{"compound": "O vacancy with 2 La in place of 2 Hf beside it near the interface of amorphous HfO2 on monolayer MoS2", "system": "depth in a-HfO2 = 1.1 Å, relative to interface 1", "method": "r²SCAN+rVV10", "remark": "one site in one model; shallow levels aren't counted; the defect moves or rebonds away from this site; a nearby site is lower; a lower state of another sort isn't counted; includes a wider rearrangement of the stack", "most stable charge state for E_F at the valence band maximum of monolayer MoS2 [e]": 1, "q_stable (E_F = E_CBM of monolayer MoS2) [e]": 0.00}
{"compound": "a Mo vacancy near the interface of amorphous SiO2 on monolayer MoS2", "system": "3.1 Å into the monolayer MoS2 from interface 2, at a site bonded to 6 S", "method": "HISS", "remark": "one site in one model; shallow levels aren't counted; includes a wider rearrangement of the stack; the carrier is trapped on other atoms nearby", "most stable charge state for E_F at the valence band maximum of monolayer MoS2 [e]": 1, "q_stable (E_F = E_CBM of monolayer MoS2) [e]": -2}